* BiIn₃Sb₂Te₉ in P1, #1, neutral Bi_In center (site 3 of 3), 30 atoms/cell: DFT-LDA theoretical gap between filled and empty levels 0.000 eV
* Ag₃TeSe₃Br in R3m, #160, Sb_Se center, 1-in-12 replacement: AM05 theoretical gap between filled and empty levels 0.181 eV